Calculated properties

WTi2VO8 in Pmmm, on the lattice of WNb2VO8 by PBE (remark: doubtful) -> largest spin moment on one atom 1.326 μB
K3Ni2Nb3O12 in P31m by r2SCAN -> largest spin moment on one atom 1.720 μB